DFT results

## MoNi3O6 (R3, No. 146)
r²SCAN+U results
density: 5.96 g/cc
energy relative to the most stable decomposition products: 66 meV atom⁻¹

## Sc2Ca2O5 (Cmcm, No. 63)
r2SCAN results
density: 3.73 g/cc
energy relative to the most stable decomposition products: 34 meV atom⁻¹
E_coh per atom: 6.49 eV atom⁻¹

## CoTa3B4 (Pmmm, No. 47)
r2SCAN results
density: 13.00 g/cc
energy relative to the most stable decomposition products: 27 meV atom⁻¹
E_coh per atom: 7.40 eV atom⁻¹
DOS(E_F): 0.34 per eV per atom

## Cu3RuSi3 (P1, No. 1)
r2SCAN results
density: 6.95 g/cc
energy relative to the most stable decomposition products: 80 meV atom⁻¹
E_coh per atom: 4.77 eV atom⁻¹
DOS(E_F): 0.19 per eV per atom

## Fe2Co2B (Cmcm)
r2SCAN results
density: 7.86 g/cc
energy relative to the most stable decomposition products: 117 meV atom⁻¹
E_coh per atom: 5.12 eV atom⁻¹
DOS(E_F): 0.58 per eV per atom

## lithium rhenate(VII) (F-43m, No. 216)
r2SCAN results
density: 2.84 g/cc
energy relative to the most stable decomposition products: 21 meV atom⁻¹
E_coh per atom: 5.39 eV atom⁻¹
expt.: LiReO4 (P-1): density = 4.81 g/cm³

## Ba2OTe (P4/nmm, No. 129)
r²SCAN+rVV10 results
density: 5.48 g/cc
energy relative to the most stable decomposition products: -47 meV atom⁻¹
E_coh per atom: 4.97 eV atom⁻¹

## FeY2Li2S5 (P2_1/m, No. 11)
r2SCAN results
density: 3.33 g/cc
energy relative to the most stable decomposition products: 17 meV atom⁻¹
E_coh per atom: 4.87 eV atom⁻¹

## Ti3Fe4O12 (C2/m, No. 12)
r²SCAN+U results
density: 4.36 g/cc
energy relative to the most stable decomposition products: 41 meV atom⁻¹

## Mn4Rh2GaSi (P-4m2)
r2SCAN results
density: 8.09 g/cc
energy relative to the most stable decomposition products: 3 meV atom⁻¹
E_coh per atom: 4.41 eV atom⁻¹
DOS(E_F): 0.29 per eV per atom

## CuHfO3 (Pc)
r2SCAN results
density: 8.86 g/cc
energy relative to the most stable decomposition products: 67 meV atom⁻¹
E_coh per atom: 6.28 eV atom⁻¹

## BaVO3 (P63/mmc)
r2SCAN results
density: 5.92 g/cc
energy relative to the most stable decomposition products: 71 meV atom⁻¹
E_coh per atom: 6.01 eV atom⁻¹
DOS(E_F): 0.18 per eV per atom

## TaCoNaO4 (P2_1/c, No. 14)
r²SCAN+U results
density: 6.93 g/cc
energy relative to the most stable decomposition products: 40 meV atom⁻¹

## Ge2As2Te5 (P-3m1, No. 164)
vdW-DF3-opt2 results
density: 6.28 g/cc
energy relative to the most stable decomposition products: 11 meV atom⁻¹
expt.: density = 6.3 g/cm³ (trigonal, X-ray density)

## AgCoF5 (C2/c)
r²SCAN+U results
density: 4.55 g/cc
energy relative to the most stable decomposition products: 5 meV atom⁻¹

## Ti2VTeSe4 (C2/m)
r²SCAN+rVV10 results
density: 5.65 g/cc
energy relative to the most stable decomposition products: 33 meV atom⁻¹
E_coh per atom: 4.65 eV atom⁻¹
DOS(E_F): 0.42 per eV per atom

## titanium(III) phosphide (P6_3/mmc, No. 194)
r²SCAN+rVV10 results
density: 4.16 g/cc
E_coh per atom: 5.52 eV atom⁻¹
DOS(E_F): 0.736 per eV per atom
expt.: TiP (hexagonal, P63/mmc): density = 4.08 g/cm³ (298 K)

## Fe2Mn3Li5N5 (Pmn2_1, No. 31)
LDA results
density: 4.69 g/cc
energy relative to the most stable decomposition products: 6 meV atom⁻¹
DOS(E_F): 0.43 per eV per atom

## LaYTiO5 (Pnma)
r2SCAN results
density: 5.13 g/cc
energy relative to the most stable decomposition products: 9 meV atom⁻¹

## tungsten dinitride (Pn-3m, No. 224)
r2SCAN results
density: 8.83 g/cc
E_coh per atom: 5.98 eV atom⁻¹
expt.: WN2 (phase not stated): density = 7.7 g/cm³ (298 K)

## perovskite CrCaO3
r²SCAN+U results
density: 4.44 g/cc
energy relative to the most stable decomposition products: 46 meV atom⁻¹

## AlMgON (P4/mmm, No. 123)
r2SCAN results
density: 3.86 g/cc
energy relative to the most stable decomposition products: 196 meV atom⁻¹
E_coh per atom: 5.34 eV atom⁻¹

## In2SnS5 (Cm)
r²SCAN+rVV10 results
density: 4.54 g/cc
E_coh per atom: 3.67 eV atom⁻¹
DOS(E_F): 0.07 per eV per atom

## RuAg4O5 (P4/mbm, No. 127)
r2SCAN results
density: 7.39 g/cc
E_coh per atom: 3.68 eV atom⁻¹
DOS(E_F): 0.219 per eV per atom